First-principles data

Q: What does r2SCAN give for mercury phosphide (HgP2) (Pna21)?
A: The average net Bader charge per Hg atom is 0.24 e and the average net Bader charge per P atom is -0.12 e.

Q: What does r²SCAN+rVV10 give for CuPt2Te4 (Cmmm)?
A: The average net Bader charge per Cu atom is 0.19 e, the average net Bader charge per Pt atom is -0.39 e and the average net Bader charge per Te atom is 0.15 e.

Q: What does r2SCAN give for Y2Pt3ZnGa4 (P-4m2)?
A: The average net Bader charge per Y atom is 1.82 e, the average net Bader charge per Pt atom is -1.59 e, the average net Bader charge per Zn atom is 0.05 e and the average net Bader charge per Ga atom is 0.27 e.

Task: estimate the r2SCAN result for the Ca-Cu-Au compound Ca8CuAu2 (Cm).
Answer: average net Bader charge per Ca atom 1.07 e, average net Bader charge per Cu atom -2.57 e and average net Bader charge per Au atom -2.98 e

Task: estimate the r²SCAN+rVV10 result for La4GeSb2Se (P2/m).
Answer: average net Bader charge per La atom 1.58 e, average net Bader charge per Ge atom -1.78 e, average net Bader charge per Sb atom -1.58 e and average net Bader charge per Se atom -1.39 e

Q: What does r2SCAN give for Ti4CN (P2/m)?
A: The average net Bader charge per Ti atom is 1.00 e, the average net Bader charge per C atom is -2.11 e and the average net Bader charge per N atom is -1.88 e.

Task: estimate the r2SCAN result for iron aluminum germanide (Fe3Al2Ge3) (P-1).
Answer: average net Bader charge per Fe atom -0.79 e, average net Bader charge per Al atom 1.67 e and average net Bader charge per Ge atom -0.32 e

Task: estimate the r2SCAN result for ScMgCuAu (F-43m).
Answer: average net Bader charge per Sc atom 1.59 e, average net Bader charge per Mg atom 1.57 e, average net Bader charge per Cu atom -1.03 e and average net Bader charge per Au atom -2.13 e

Task: estimate the r2SCAN result for calcium iridium boride (CaIr12B6) (R-3m).
Answer: average net Bader charge per Ca atom 1.53 e, average net Bader charge per Ir atom -0.23 e and average net Bader charge per B atom 0.20 e

Task: estimate the r²SCAN+rVV10 result for rubidium sodium magnesium iodide (Rb3Na3MgI8) (R-3m).
Answer: average net Bader charge per Rb atom 0.82 e, average net Bader charge per Na atom 0.87 e, average net Bader charge per Mg atom 1.68 e and average net Bader charge per I atom -0.84 e

Task: estimate the r²SCAN+rVV10 result for TlAgTeBr6 (P312).
Answer: average net Bader charge per Tl atom 0.72 e, average net Bader charge per Ag atom 0.54 e, average net Bader charge per Te atom 1.43 e and average net Bader charge per Br atom -0.45 e

Q: What does r2SCAN give for the Ca-Pd-Pt compound Ca2PdPt3 (R-3m)?
A: The average net Bader charge per Ca atom is 1.41 e, the average net Bader charge per Pd atom is -0.43 e and the average net Bader charge per Pt atom is -0.80 e.

Q: What does r²SCAN+rVV10 give for La4AsS3 (I4/mmm)?
A: The average net Bader charge per La atom is 1.60 e, the average net Bader charge per As atom is -1.81 e and the average net Bader charge per S atom is -1.54 e.

Q: What does r2SCAN give for the La-Cu-Al compound La6CuAl (I4/mmm)?
A: The average net Bader charge per La atom is 0.44 e, the average net Bader charge per Cu atom is -1.22 e and the average net Bader charge per Al atom is -1.44 e.

Task: estimate the r2SCAN result for Na2LiScF6 (P21/c).
Answer: average net Bader charge per Na atom 0.91 e, average net Bader charge per Li atom 0.92 e, average net Bader charge per Sc atom 2.22 e and average net Bader charge per F atom -0.83 e

Task: estimate the r2SCAN result for the Sc-Ga-Al compound ScGaAl (P-6m2).
Answer: average net Bader charge per Sc atom 1.37 e, average net Bader charge per Ga atom -1.98 e and average net Bader charge per Al atom 0.61 e